| compound | space group | case | theory | remark | total (electronic + ionic) dielectric constant | expt. |
|---|---|---|---|---|---|---|
| YLuSe2F2 | R-3m | -0.8% biaxial strain in the (0001) plane | GGA-PBE | - | 16.2 | - |
| Al2SeS | P-6m2 | +0.75% biaxial strain in the (0001) plane | PBE+D3(BJ) | - | 8.3 | - |
| ordered Sc0.5In0.5N | P3m1, No. 156 | biaxially strained by -3% in the (0001) plane | revPBE+D3(BJ)-ATM | - | 12.2 | - |
| SnO | Pmn21, No. 31 | [001], [100] shear strain component = +1.5% | PBE+D3(BJ) | - | 15.1 | unstrained SnO (tP4, P4/nmm): static permittivity = 9.72 |
| ordered ZnS0.5Te0.5 | P-4m2, No. 115 | -3% (001) biaxial strain, out-of-plane dimension fixed | GGA-PBE | doubtful | 10.5 | - |
| rock salt CaO | Fm-3m, No. 225 | - | GGA-PBE | - | 16.3 | static permittivity = 11.8 (NaCl type) |
| HfZrO4 | P-4m2 | +1.2% biaxial strain in the (001) plane | GGA-PBEsol | - | 106.9 | Hf0.5Zr0.5O2 (alloy, mixed orthorhombic/tetragonal): static permittivity = 36 (298 K, 10 nm ALD film, oxygen-rich (10 s ozone dose), 1 kHz, zero bias, small-signal capacitance) |
| YScSi2O7 | C2, No. 5 | biaxially strained by +3.6% in the (001) plane | GGA-PBEsol | - | 11.5 | - |